First-principles data

4H-SiC in P6₃mc, point defect W_Si, 4H structure, k site of the Si sublattice, defect charge +2, phonon-carrier scattering excluded, isotropic average
functional: r²SCAN + T-matrix and Boltzmann transport
remark: this method missed its lab check on dopants that give free carriers; the defect's scattering is probably a little low
lattice thermal conductivity at room temperature for a defect concentration of 1 × 10¹⁷ cm⁻³: 421 W/(m K)
lattice thermal conductivity (LTC) with 1 × 10^18 defects/cm^3 at room temperature: 380 W/(m K)
phonon contribution to the thermal conductivity at room temperature with 1 × 10¹⁹ defects per cm³: 277 W/(m K)
κ_latt(300 K) at a defect concentration of 1×10²⁰ cm⁻³: 126 W/(m K)

gaseous CH3CF3⁺, doublet, cation of: 1,1,1-trifluoroethane
functional: ωB97X-D3(BJ)
carbon–hydrogen bond length: 1.089 Å
C-C internuclear distance: 1.968 Å
carbon–fluorine bond length: 1.279 Å